With TASK, we obtain for the tetragonal rubidium hexabromotellurate(1 0 1) surface [I4/m] (12.4 Å thin film) a CBM depth below vacuum of 3.26 eV.
Calculations on S-site C in chalcopyrite copper gallium sulfide [I$\bar{4}$2d] (substituted fraction x = 1/16) with r2SCAN yield a substitutional energy of 4.07 eV.
With r2SCAN, we obtain for the tetragonal RuRh$_8$(1 0 0) surface [I4/mmm] (16.0 Å thin film) a surface energy per unit area of 2.66 J/m².
With SG4, we obtain for Ti-site Hf (site 2 of 4) in tetragonal Ti$_9$NbZn$_2$ [P4/mmm] (substituted fraction x = 1/18) a density of states within about 0.4 eV of the Fermi energy of 1.330 states/eV per atom.
Calculations on the half-Heusler YbPdBi(1 1 0) surface (7.0 Å thin film) with BLYP yield a density of states within about 0.2 eV of the Fermi energy of 0.808 states/eV per atom.
With HSE06+D3(BJ), we obtain for a neutral missing Se atom (next to 3 Hf) in monoclinic Hf$_2$SnSe$_6$ [C2/m] (27-atom host supercell) a theoretical widest band gap in the vicinity of the Fermi level of 0.749 eV and a theoretical energy gap between occupied and unoccupied states of 0.000 eV.
With MACE-MPA-0 (machine-learned potential), we obtain for the (101) surface of AgCu3 [P4/nmm] (8.0 Å film) a surface energy per unit area of 1.19 J/m².
Calculations on monoclinic PtNb$_2$Te$_6$ [C2/m] with r²SCAN+rVV10 yield an a-axis length of 13.73 Å, a length of lattice vector b of 3.582 Å, a cell length c of 11.27 Å, a D$_{calc}$ of 7.747 g/cc, a mean nearest-neighbour (NN) spacing of 2.715 Å and a lattice parameter β (conventional cell) of 117.5 °.
Calculations on monoclinic ordered LiHf$_{0.5}$Zr$_{1.5}$N$_3$ [Cm] with PBEsol (remark: doubtful: it relaxed to a cell whose proportions differ from the given one's by over 8%) yield a ΔE$_f$ of -1.61 eV/atom.
With r²SCAN+D3(BJ), we obtain for the orthorhombic La$_3$Ir(1 0 0) surface [Pnma] (11.0 Å thin film) a surface energy per unit area of 1.18 J/m².
With PBEsol, we obtain for the rhombohedral holmium oxyfluoride(0001) surface [R$\bar{3}$m] (12.5 Å thin film) (remark: doubtful: the run may have ended in a false, metastable or unconverged electronic or spin state) an ionization potential of 5.34 eV.
Calculations on Al-site Mg (site 4 of 6) in monoclinic Al$_3$AsSb$_2$ [Pm] (substituted fraction x = 1/12) with r2SCAN yield an a-axis length of 7.385 Å, a length of lattice vector b of 4.273 Å, a cell length c of 10.44 Å, a mean distance between the dopant and its 4 nearest neighbours of 2.682 Å and a volume change per atom of 1.068 %.
With SOGGA11, we obtain for a neutral missing Co atom in hexagonal ZrCo$_3$Si$_2$ [P6/mmm] (pure-element reservoirs, 36-atom supercell) (remark: doubtful: it includes the strain energy of another functional's geometry) an energy of formation of 1.37 eV.
With rVV10, we obtain for a 2D sheet of monoclinic MoTlOCl$_4$ [C2] (1 layer thick) a cleaving energy of 0.29 J/m².
With rVV10, we obtain for rhombohedral Li$_2$SeI$_6$ [R$\bar{3}$] a c$_{13}$ of 11.20 GPa, a c$_{33}$ of 27.26 GPa, a c$_{44}$ of 7.83 GPa and a Hill-averaged Poisson ratio of 0.278.
With PBEsol, we obtain for the tetragonal LaNiCuSi$_2$(1 0 0) surface [P4/nmm] (6.1 Å thin film) a density of states within about 0.2 eV of the Fermi energy of 0.686 states/eV per atom.
With HSE06, we obtain for cubic WNi$_3$ [Pm$\bar{3}$n] a Hill-averaged Poisson ratio of 0.372.
Calculations on K-site Ca (14-fold site) in monoclinic K$_3$Sb$_2$ [C2/c] (substituted fraction x = 1/18) with r²SCAN+SOC (remark: doubtful: the average over energy may be far from the value at the Fermi level itself, and can even change the other way) yield a density of states within about 0.4 eV of the Fermi energy of 0.582 states/eV per atom.
With PBEsol, we obtain for neutral Mo on the vanadium site in monoclinic VMo$_4$Ge$_3$ [C2/c] (32-atom host supercell) a density of states within about 0.4 eV of the Fermi energy of 0.620 states/eV per atom.
Calculations on the hexagonal manganese monogermanide(10$\bar{1}$0) surface [P6/mmm] (15.9 Å thin film) with optB86b-vdW yield a magnetic moment per atom of 0.99 μ_B/atom.
Calculations on the trigonal Mg$_6$Pd$_2$Cu(11$\bar{2}$0) surface [P$\bar{3}$m1] (6.9 Å thin film) with HSE06 yield an electron work function of 3.87 eV.
Calculations on triclinic Ba$_4$BO$_7$ [P1] (closely spaced impurity pair) with optB86b-vdW yield a theoretical widest band gap in the vicinity of the Fermi level of 1.523 eV and a theoretical energy gap between occupied and unoccupied states of 0.130 eV.
With optB88-vdW, we obtain for Sr-site Ba (8-fold site) in orthorhombic Sr$_6$Zn$_5$Al [Cmmm] (with 16.7% barium) a density of states within about 0.4 eV of the Fermi energy of 0.646 states/eV per atom.
With MACE-MPA-0 (machine-learned potential), we obtain for tetragonal NbNi$_8$ [I4/mmm] a shear modulus (VRH average) of 86.38 GPa, a Hill-averaged Young's modulus of 227.9 GPa, a c$_{11}$ of 354.4 GPa, a c$_{12}$ of 102.3 GPa, a c$_{13}$ of 174.3 GPa and a c$_{33}$ of 281.4 GPa.